First-principles data

Calculations on CdTb<sub>2</sub>O<sub>2</sub>Cl<sub>4</sub> [P-3m1, no. 164] with r2SCAN+rVV10 yield an E<sub>f</sub> of -2.83 eV atom⁻¹.
Calculations on δ-aluminum oxide hydroxide [Pmn2<sub>1</sub>, no. 31] with HSE yield a calculated band gap of 7.89 eV.
With r2SCAN+rVV10, we obtain for Bi<sub>3</sub>O<sub>2</sub>S<sub>2</sub>Cl [P4/nmm, no. 129] an E<sub>f</sub> of -1.05 eV atom⁻¹.
With r2SCAN, from the optical spectrum, we obtain for PtLiAs [F-43m, no. 216] a Drude plasma frequency of 7.09 eV.
Calculations on ScTeI [Pmmn, no. 59] with vdW-DF3-opt2 yield a cell volume per atom of 32.9 Å3/atom.
Calculations on RbCsO [R3m, no. 160] with DD-r2SCANH with spin-orbit coupling yield a calculated band gap of 3.29 eV.
With r²SCAN, we obtain for Zr2SbP [P63/mmc] a calculated band gap of 0.00 eV.
Calculations on BaMo3S3 [P63/m] with r2SCAN+rVV10, from the Fermi surface yield a ⟨ħω_p⟩ of 2.67 eV.
Calculations on LuO(OH) [P21/m] with r²SCAN yield an ε(0) of 18.1.
Calculations on AgLi<sub>3</sub>H [P4/mmm, no. 123] with r²SCAN yield a cell volume per atom of 13.3 Å3/atom.
With r²SCAN, we obtain for K2TiAs2O6 [R-3m] a calculated minimum direct energy gap of 2.33 eV.
Calculations on BiTlRb<sub>2</sub>O<sub>3</sub> [R3m, no. 160] with r²SCAN yield a cell volume per atom of 24.8 Å3/atom.
With r2SCAN+rVV10 with independent particles and HSE06's gap, at 589 nm, we obtain for NaCuS [Pnma] a refractive-index anisotropy Δn at 589 nm (when below the direct energy gap) of 0.666 and a real part of the refractive index at 589 nm (provided the direct gap exceeds the photon energy) of 2.29.
Calculations on dinickel phosphide [Fm-3m, no. 225] (wavelength: 633, thickness: 10) with GGA-PBEsol yield a CIELAB b* of 0.00, a metric chroma (C*) of 1, a solar absorptivity of a planar surface of 38 %, a visible light transmission (VLT) at 10 nm film thickness of 40 %, a width of the photon-energy interval showing hyperbolic behaviour of 0.00 eV and a ΔR between polarizations at 633 nm of 0 points.
Calculations on ScNbRu2 [Fm-3m] with r²SCAN yield a cell volume per atom of 15.9 Å3/atom.
With a calculation of effective masses (r2SCAN on HSE06's structure, without spin-orbit coupling), we obtain for BaTeO3 [P21/m] an average hole effective mass (r2SCAN) of 1.47 mₑ, a m*<sub>DOS</sub>,e of 4.06 mₑ, a lightest principal electron mass of 1.41 mₑ, an electron effective mass in the heaviest direction of 11.27 mₑ, an energy separation to the next conduction band at the CBM of 1.21 eV and a hole DOS mass of 6.43 mₑ.